{"formula": "KCoAu3C6N6", "sg": "P312", "xc": "PBEsol", "calculated electronic band gap [eV]": 0.00}
{"formula": "Ru2Sn3Pb", "sg": "Fmm2", "xc": "HSE06", "calculated electronic band gap [eV]": 0.00}
{"formula": "Cu3O12Si4Sr", "sg": "Im-3", "xc": "HSE06", "calculated electronic band gap [eV]": 4.12}
{"formula": "inverse perovskite InNTi3", "case": "-2.4% biaxial strain in the (111) plane", "xc": "HSE06", "calculated electronic band gap [eV]": 0.00}
{"formula": "CuNi2Sn", "sg": "P4/mmm", "xc": "SCAN+rVV10", "calculated electronic band gap [eV]": 0.00}
{"formula": "AsCaMgPSr", "sg": "Cmc21", "xc": "PBEsol", "calculated electronic band gap [eV]": 1.05}
{"formula": "CaFeGeO6Sr", "sg": "P4/nmm", "xc": "PBEsol+SOC", "calculated electronic band gap [eV]": 0.00}
{"formula": "CsGeBiI6", "sg": "P312", "xc": "r2SCAN", "calculated electronic band gap [eV]": 2.72}